Simulation summary

1. hafnium zirconium oxide (HfZrO4) (space group P21, monoclinic), lithium dopant on a zirconium site (LiZr), ordered phase of the alloy, optimal growth conditions for incorporation, chemical potentials of -2.77 eV (Li) and -9.04 eV (Zr) relative to their elemental references: r2SCAN with HSE06 band edges (remark: not checked against measurements) formation energy with the Fermi level at midgap 0.33 eV
2. monoclinic BiSbTe3 (space group P2/m, monoclinic), interstitial oxygen atom (O(i)), ordered alloy, chemical potentials referenced to the elemental phases: HSE06 (remark: an unsure finite-size correction; a lower state may be missing; not checked against measurements) formation energy with the Fermi level at midgap -0.48 eV, favored charge state for the Fermi level at the gap center 0.00 e, charge-state 0 formation energy (E_F at the VB maximum) -0.48 eV, charge-state -2 formation energy (E_F at the VB maximum) 0.23 eV
3. C-type La2O3, interstitial titanium atom (Ti(i)), μ_i = μ_i(pure element) for every species: rev-vdW-DF2 with HSE06 band edges (remark: a lower state may be missing; an unsure finite-size correction; not checked against measurements) formation energy with the Fermi level at midgap -1.31 eV, favored charge state for the Fermi level at the gap center 4 e
4. rutile F2Mg (space group P42/mnm, tetragonal), rhodium dopant on a magnesium site (RhMg), μ_i = μ_i(pure element) for every species: rev-vdW-DF2 with HSE06 band edges (remark: not checked against measurements) formation energy with the Fermi level at midgap 8.11 eV, favored charge state for the Fermi level at the gap center 1 e
5. ordered inverse spinel O4SnZn2 (space group P4122, tetragonal), ruthenium dopant on a tin site (RuSn), μ_i = μ_i(pure element) for every species: r2SCAN with HSE06 band edges (remark: not checked against measurements) formation energy with the Fermi level at midgap 1.98 eV, favored charge state for the Fermi level at the gap center 1 e
6. monoclinic As2Se3 (space group P21/c, monoclinic), iridium dopant on an arsenic site (IrAs), at the 4e position coordinated by 3 Se atoms, mean bond length 2.43 Å, using elemental reservoirs: rev-vdW-DF2 with HSE06 band edges (remark: a lower state may be missing; not checked against measurements) formation energy with the Fermi level at midgap 1.20 eV, favored charge state for the Fermi level at the gap center 0.00 e
7. cubic magnesium zinc selenide (MgZn7Se8) (space group F-43m, cubic), sodium dopant on a zinc site (NaZn), ordered alloy, 24g site, 4 Se nearest neighbours at a mean 2.46 Å, elemental reservoirs: r2SCAN with HSE06 band edges (remark: not checked against measurements) formation energy with the Fermi level at midgap 0.32 eV, favored charge state for the Fermi level at the gap center -1 e
8. InSb-I, gold dopant on an indium site (AuIn), μ_i = μ_i(pure element) for every species: r2SCAN+rVV10 with HSE06 band edges (remark: an unsure finite-size correction; not checked against measurements) formation energy with the Fermi level at midgap 1.72 eV, favored charge state for the Fermi level at the gap center -1 e
9. cubic Al8As7Sb (space group F-43m, cubic), interstitial phosphorus atom (P(i)), ordered alloy, chemical potentials referenced to the elemental phases: HSE06 (remark: a lower state may be missing; not checked against measurements) formation energy with the Fermi level at midgap 2.89 eV, favored charge state for the Fermi level at the gap center 0.00 e, charge-state +1 formation energy (E_F at the VB maximum) 2.07 eV, charge-state 0 formation energy (E_F at the VB maximum) 2.89 eV, charge-state -1 formation energy (E_F at the VB maximum) 3.77 eV
10. triclinic Ge4S3Se (space group P-1, triclinic), fluorine dopant on a selenium site (FSe), ordered alloy, chemical potentials referenced to the elemental phases: HSE06 (remark: not checked against measurements) formation energy with the Fermi level at midgap -1.57 eV, favored charge state for the Fermi level at the gap center 1 e, charge-state +1 formation energy (E_F at the VB maximum) -2.38 eV, charge-state -1 formation energy (E_F at the VB maximum) -0.26 eV
11. normal spinel Al2MgO4, beryllium dopant on a magnesium site (BeMg), μ_i = μ_i(pure element) for every species: r2SCAN with HSE06 band edges (remark: not checked against measurements) formation energy with the Fermi level at midgap 0.73 eV, favored charge state for the Fermi level at the gap center 0.00 e
12. anosovite-type N5Ta3, vanadium dopant on a tantalum site, 8f position, 6-fold N coordination at mean distance 2.09 Å, μ_i set to the elemental phases: HSE06 (remark: a hybrid suits this metal reservoir poorly; not checked against measurements) formation energy with the Fermi level at midgap 1.71 eV, favored charge state for the Fermi level at the gap center 0.00 e, charge-state +4 formation energy (E_F at the VB maximum) -1.25 eV, charge-state 0 formation energy (E_F at the VB maximum) 1.71 eV, charge-state -1 formation energy (E_F at the VB maximum) 3.12 eV, charge-state -2 formation energy (E_F at the VB maximum) 4.83 eV
13. cubic O3SrTi (space group Pm-3m, cubic), rhenium dopant on a titanium site (ReTi), optimal growth conditions for doping, Re at 0 eV and Ti at -5.42 eV on a chemical-potential scale where the pure elements are 0: r2SCAN with HSE06 band edges (remark: not checked against measurements) formation energy with the Fermi level at midgap -2.09 eV
14. tetragonal Al2AsSb (space group P-4m2, tetragonal), iron dopant on an aluminum site (FeAl), ordered alloy, chemical potentials referenced to the elemental phases: rev-vdW-DF2 with HSE06 band edges (remark: not checked against measurements) formation energy with the Fermi level at midgap 2.08 eV, favored charge state for the Fermi level at the gap center 0.00 e
15. zinc-blende ZnS (space group F-43m), interstitial Ag, with the pure elements as reservoirs: HSE06 (remark: a lower state may be missing; not checked against measurements) formation energy with the Fermi level at midgap 2.37 eV, favored charge state for the Fermi level at the gap center 1 e, charge-state +1 formation energy (E_F at the VB maximum) 0.68 eV, charge-state -1 formation energy (E_F at the VB maximum) 7.22 eV
16. ceria (CeO2) (space group Fm-3m, cubic), beryllium dopant on a cerium site (BeCe), μ_i = μ_i(pure element) for every species: HSE06 (remark: a hybrid suits this metal reservoir poorly; not checked against measurements) formation energy with the Fermi level at midgap 9.07 eV, favored charge state for the Fermi level at the gap center 2 e, charge-state +4 formation energy (E_F at the VB maximum) 3.11 eV, charge-state +3 formation energy (E_F at the VB maximum) 4.17 eV, charge-state +2 formation energy (E_F at the VB maximum) 5.44 eV, charge-state -2 formation energy (E_F at the VB maximum) 12.77 eV
17. rhombohedral LaAlO3 (space group R-3c), Mo on Al's site, with the pure elements as reservoirs: r2SCAN with HSE06 band edges (remark: not checked against measurements) formation energy with the Fermi level at midgap 4.11 eV, favored charge state for the Fermi level at the gap center 2 e
18. Ga7AlAs8 (space group F-43m), interstitial Mn, an ordered alloy, with the pure elements as reservoirs: r2SCAN with HSE06 band edges (remark: a lower state may be missing; not checked against measurements) formation energy with the Fermi level at midgap 1.62 eV, favored charge state for the Fermi level at the gap center 2 e
19. ferroelectric orthorhombic HfO2, cerium dopant on a hafnium site (CeHf), μ_i = μ_i(pure element) for every species: HSE06 (remark: a hybrid suits this metal reservoir poorly; not checked against measurements) formation energy with the Fermi level at midgap 0.42 eV, favored charge state for the Fermi level at the gap center 0.00 e, charge-state 0 formation energy (E_F at the VB maximum) 0.42 eV, charge-state -1 formation energy (E_F at the VB maximum) 3.96 eV, charge-state -2 formation energy (E_F at the VB maximum) 9.90 eV
20. Zn4SeS3 (space group P-43m), Er on Zn's site, an ordered alloy, with the pure elements as reservoirs: rev-vdW-DF2 with HSE06 band edges (remark: the guest's 4f shell is frozen; not checked against measurements) formation energy with the Fermi level at midgap -1.53 eV, favored charge state for the Fermi level at the gap center 1 e
21. cubic indium aluminum arsenide (InAl3As4) (space group P-43m, cubic), yttrium dopant on an indium site (YIn), ordered alloy, chemical potentials referenced to the elemental phases: r2SCAN with HSE06 band edges (remark: not checked against measurements) formation energy with the Fermi level at midgap -0.83 eV, favored charge state for the Fermi level at the gap center 0.00 e
22. monoclinic indium aluminum nitride (InAl7N8) (space group Cm, monoclinic), interstitial oxygen atom (O(i)), ordered alloy, chemical potentials referenced to the elemental phases: HSE06 (remark: a lower state may be missing; not checked against measurements) formation energy with the Fermi level at midgap 0.55 eV, charge-state 0 formation energy (E_F at the VB maximum) 0.55 eV
23. rhombohedral BaO3Ti (space group R3m, rhombohedral), interstitial sodium atom (Na(i)), μ_i = μ_i(pure element) for every species: rev-vdW-DF2 with HSE06 band edges (remark: a lower state may be missing; not checked against measurements) formation energy with the Fermi level at midgap 2.02 eV, favored charge state for the Fermi level at the gap center 1 e
24. InAl3P4 (space group P-43m), S on P's site, an ordered alloy, with the pure elements as reservoirs: HSE06 (remark: not checked against measurements) formation energy with the Fermi level at midgap -0.54 eV, favored charge state for the Fermi level at the gap center 1 e, charge-state +1 formation energy (E_F at the VB maximum) -1.74 eV